DFT results

| compound | case | functional | remark | result |
|---|---|---|---|---|
| low-cristobalite SiO2(101) (single-silanol coverage: 4.9 nm⁻²) | band of the O-H stretch of weakly hydrogen-bonded OH bonded to Si (the higher in wavenumber of 2 such; 2 modes per cell) at the reacting site before the step O-H* + Mo(NMe2)4 → O-Mo(NMe2)3* + HNMe2, 1.6 nm² cell | rev-vdW-DF2 | not checked against measurements | IR intensity per cell with the field normal to the surface 5.0 km/mol |
| Si(001)-2x1 with a chemisorbed H layer | band of the Si-B stretch of BH2 bonded to two Si (mixed with the wag of BH2 bonded to two Si; the higher in wavenumber of 2 such; one mode per cell) at the reacting site after the step BH3(g) + H* → BH2* + H2(g) (at a surface Si atom), 2.4 nm² cell | PBEsol | not checked against measurements; other bonds also changed, which the equation doesn't show; the product may have lower forms; rough, from few k-points | IR band intensity per simulation cell (sum over both field directions parallel to the surface) 72 km/mol |